Computed values

When a F atom occupying an O lattice site (F_O) in BaGeTeO6 (space group P312) is calculated with r2SCAN with HSE06 band edges (remark: further charges may be stable), the zero-phonon line (ZPL) for hole capture at q = -1 is 3.71 eV, the relaxation energy for hole capture in charge state -1 is 1.40 eV, the average vibrational quantum for hole capture by a center of charge -1 is 52 meV, the Huang–Rhys factor (lower bound) for hole capture in the -1 charge state is 27.1, the classical nonradiative hole-trapping barrier (defect charge -1 before capture) is 0.95 eV and the luminescence band maximum for radiative capture of a hole by the defect with charge -1 is 2.31 eV.